{"compound": "zinc-blende aluminum arsenide", "space_group": "F-43m, cubic", "system": "neutral native As interstitial, cell size N_atoms = 32", "method": "DFT (r2SCAN)", "maximum change in position of a host atom [Å]": 1.220}
{"compound": "orthorhombic Ag4Cu3Pd3", "space_group": "Cmmm, orthorhombic", "method": "SevenNet-0 (machine-learned potential)", "bulk modulus B_0 [GPa]": 121}
{"compound": "Ga4N2PAs", "space_group": "Pm", "system": "neutral P vacancy, 32-atom cell, from the pure elements", "method": "DFT (LDA)", "remark": "doubtful: it includes the strain energy of another functional's geometry", "energy of formation [eV]": 1.0}
{"compound": "tetragonal Sm2BiO2", "space_group": "I4/mmm, tetragonal", "method": "DFT (PBEsol)", "V/N [Å3/atom]": 21}
{"compound": "hexagonal Y4GaN3", "space_group": "P6_3/mmc, hexagonal", "system": "neutral native N interstitial, cell size N_atoms = 48", "method": "DFT (r2SCAN)", "DOS within ~0.4 eV of E_F [states/eV per atom]": 0.241}
{"compound": "orthorhombic Ag2Cu3Al8", "space_group": "Cmmm, orthorhombic", "system": "neutral vacant Al site (11-fold site), cell size N_atoms = 26", "method": "DFT (PBEsol)", "DOS within ~0.4 eV of E_F [states/eV per atom]": 0.279}
{"compound": "TiSi2", "space_group": "P3212", "method": "DFT (PBEsol)", "DOS within ~0.4 eV of E_F [states/eV per atom]": 0.412}
{"compound": "monoclinic Ta5TiC5Si", "space_group": "Cm, monoclinic", "system": "neutral native C interstitial, cell size N_atoms = 36", "method": "vdW-DF2", "DOS within ~0.4 eV of E_F [states/eV per atom]": 0.356}
{"compound": "cubic Fe11Si5", "space_group": "Pm-3m, cubic", "system": "Li incorporated on the Si sublattice (site 2 of 3), 1 of 10 replaced", "method": "DFT (PBEsol)", "DOS within ~0.4 eV of E_F [states/eV per atom]": 0.827, "electron spin polarization in an energy window around E_F [%]": 38.51, "net spin magnetisation per cell [Bohr magnetons]": 21.41, "maximum atom-resolved spin moment [Bohr magnetons]": 2.455}
{"compound": "rhombohedral RuIr3O8", "space_group": "R-3, rhombohedral", "system": "neutral vacant Ir site, 24-atom simulation cell, with respect to the elemental phases", "method": "MACE-MPA-0 (machine-learned potential)", "energy of formation [eV]": 2.2}
{"compound": "orthorhombic HfZr5Al6", "space_group": "Ima2, orthorhombic", "system": "far configuration", "method": "r2SCAN+SOC", "DOS within ~0.4 eV of E_F [states/eV per atom]": 0.687}
{"compound": "Lu2Te3", "space_group": "R-3", "system": "(11-20) surface, 11.0 Å film", "method": "hybrid DFT (HSE06)", "computed VBM–CBM gap [eV]": 1.8}
{"compound": "monoclinic Bi5SbS2Te7", "space_group": "Cm, monoclinic", "method": "r2SCAN+D3(BJ)", "average electron effective mass [mₑ]": 0.25}
{"compound": "orthorhombic Sc6ZnAl5", "space_group": "Cmmm, orthorhombic", "system": "neutral N at an interstitial site, 36-atom simulation cell, with respect to the elemental phases", "method": "hybrid DFT (HSE06)", "remark": "doubtful: it includes the strain energy of another functional's geometry", "energy of formation [eV]": -2.8}
{"compound": "cubic Th3As4", "space_group": "I-43d, cubic", "system": "Y incorporated on the Th sublattice, 1 of 12 replaced", "method": "SevenNet-0 (machine-learned potential)", "substitution energy [eV]": 0.1}
{"compound": "tetragonal RbK2Mn2F7", "space_group": "I4/mmm, tetragonal", "system": "Ga incorporated on the Mn sublattice, 1 of 4 replaced", "method": "DFT (PBEsol)", "remark": "not the ground state", "substitution energy [eV]": 0.7}
{"compound": "monoclinic CdHgZn3S5", "space_group": "Pm, monoclinic", "method": "DFT (PBEsol)", "hole effective mass (harmonic mean over directions) [mₑ]": 0.351, "ΔH_mix relative to Hg2Zn3S5 (R3m) and Cd2Zn3S5 (R3m) [meV/atom]": -0.300}
{"compound": "monoclinic Mg2AgInS4", "space_group": "Cm, monoclinic", "system": "(010) face, 6.1 Å thick", "method": "DFT (r2SCAN)", "E_vac − E_VBM [eV]": 5.5}
{"compound": "tetragonal ZrRu2Si2", "space_group": "I4/mmm, tetragonal", "system": "neutral vacant Si site, cell size N_atoms = 25", "method": "optB88-vdW", "DOS within ~0.4 eV of E_F [states/eV per atom]": 0.529}
{"compound": "tetragonal TiGeO4", "space_group": "I4_1/a, tetragonal", "method": "DFT (r2SCAN)", "V/N [Å3/atom]": 9}
{"compound": "wadsleyite (magnesium orthosilicate)", "space_group": "Imma, orthorhombic", "system": "Ga incorporated on the Si sublattice, 1 of 4 replaced", "method": "WC", "net spin magnetisation per cell [Bohr magnetons]": 1, "maximum atom-resolved spin moment [Bohr magnetons]": 0.561}
{"compound": "orthorhombic CaSc2SiN4", "space_group": "Cmcm, orthorhombic", "system": "neutral vacant Sc site, cell size N_atoms = 48", "method": "DFT (r2SCAN)", "remark": "doubtful: the moment doesn't fit the electron count, so bands are partly filled on this k-mesh", "net spin magnetisation per cell [Bohr magnetons]": 2.882, "maximum atom-resolved spin moment [Bohr magnetons]": 0.666}
{"compound": "Y3NbRu4", "space_group": "P4/mmm", "method": "PET-OMat-S (machine-learned potential)", "lowest zone-center optical phonon frequency (negative if imaginary) [cm⁻¹]": 52.29}
{"compound": "MgSc4AgZn2", "space_group": "R-3m", "system": "(11-20) surface, 4.8 Å film", "method": "HSEsol", "vacuum work function [eV]": 3.8}
{"compound": "BaSi", "space_group": "Pnma", "system": "(010) surface, 10.2 Å film", "method": "DFT (PBEsol)", "vacuum work function [eV]": 2.6}
{"compound": "tetragonal Co4Pt5Zn", "space_group": "P4/mmm, tetragonal", "system": "(110) face, 7.6 Å thick", "method": "hybrid DFT (HSE06)", "remark": "doubtful: the cells may be in different spin or electronic states, so their differences needn't come from the stated change", "magnetic moment [μB per atom]": 1.1}
{"compound": "orthorhombic Fe5Co6Ga", "space_group": "Immm, orthorhombic", "system": "neutral Fe antisite on the Co site (next to 6 Co, 6 Fe and 2 Ga), cell size N_atoms = 24", "method": "DFT (r2SCAN)", "DOS within ~0.4 eV of E_F [states/eV per atom]": 0.314, "electron spin polarization in an energy window around E_F [%]": -6.17, "net spin magnetisation per cell [Bohr magnetons]": 49.05, "maximum atom-resolved spin moment [Bohr magnetons]": 3.063}
{"compound": "tetragonal NaLiRaSnSe4", "space_group": "I-4, tetragonal", "method": "DFT (PBEsol)", "bulk modulus B_0 [GPa]": 31}
{"compound": "monoclinic ordered Mg0.25Zn0.75O", "space_group": "C2/m, monoclinic", "system": "(100) face, 11.0 Å thick", "method": "MACE-MPA-0 (machine-learned potential)", "surface formation energy [J/m²]": 0.6}
{"compound": "orthorhombic Rb4AuBr3", "space_group": "Cmmm, orthorhombic", "system": "neutral vacant Br site (site 1 of 2), cell size N_atoms = 32", "method": "DFT (r2SCAN)", "net spin magnetisation per cell [Bohr magnetons]": 1, "maximum atom-resolved spin moment [Bohr magnetons]": 0.023}
{"compound": "MgLa2Zn4In3", "space_group": "C222", "method": "DFT (r2SCAN)", "unit-cell edge length a [Å]": 6.347, "cell length b [Å]": 6.355, "cell length c [Å]": 11.30}
{"compound": "tetragonal Ta3Mo2", "space_group": "I4/mmm, tetragonal", "system": "(110) face, 9.1 Å thick", "method": "EAM (force field)", "surface formation energy [J/m²]": 2.1}